DFT results

According to r2SCAN+rVV10, a bismuth triiodide (0001) (R-3)/silicon(111) (Fd-3m) stack has a shortest interatomic distance across the interface of 2.51 Å.
According to r2SCAN+rVV10, a TiAlN₂(001) (P4/mmm) [rock salt (100)]/strontium nitride iodide (0001) (R-3m) stack has a shortest interatomic distance across the interface of 3.02 Å and an interface dipole Δ of -2.05 eV.
At the r2SCAN+rVV10 level, Fm-3m TiN(100) on P63/mmc SrAgP(10-10) shows a shortest interatomic distance across the interface of 2.23 Å and an interface dipole Δ of -0.444 eV.
According to r2SCAN+rVV10, an aluminum(111) (Fm-3m)/potassium hexafluorosilicate (111) (Fm-3m) stack has a shortest interatomic distance across the interface of 3.38 Å and an interface dipole Δ of 0.602 eV.
At the r2SCAN+rVV10 level, Pm-3n Nb3Ge(111) on P63/mmc SrAgP(0001) shows a shortest interatomic distance across the interface of 2.39 Å and an interface dipole Δ of -0.821 eV.
According to r2SCAN+rVV10, a neodymium monotelluride (100) (Fm-3m)/potassium azide (001) (I4/mcm) stack has a shortest interatomic distance across the interface of 2.90 Å and an interface dipole Δ of 0.412 eV.
According to r2SCAN+rVV10, a Zr₅Ge₃(10-10) (P6₃/mcm)/ScAl₃C₃(0001) (P6₃/mmc) stack has a shortest interatomic distance across the interface of 2.27 Å and an interface dipole Δ of 1.98 eV.
At the r2SCAN+rVV10 level, a magnesium(10-11) (P6₃/mmc)/RbDyS₂(10-14) (R-3m) stack shows a shortest interatomic distance across the interface of 2.55 Å and an interface dipole Δ of 1.42 eV.
At the r2SCAN+rVV10 level, I4/mmm WSi2(110) on R-3m Sr3P2O8(0001) shows a shortest interatomic distance across the interface of 2.40 Å and an interface dipole Δ of 2.41 eV.
According to r2SCAN+rVV10, P-3m1 SrZn2As2(10-11) on Fd-3m Ge(100), fit 2 has a shortest interatomic distance across the interface of 2.47 Å and an interface dipole Δ of -1.04 eV.
According to r2SCAN+rVV10, a nickel monosilicide (011) (Pnma)/HgCdO₂(100) (C2/m) stack has a shortest interatomic distance across the interface of 1.62 Å and an interface dipole Δ of 0.0411 eV.
At the r2SCAN+rVV10 level, a copper(II) sulfide (0001) (P6₃/mmc)/copper germanide (001) (Pmmn) stack shows a shortest interatomic distance across the interface of 2.38 Å.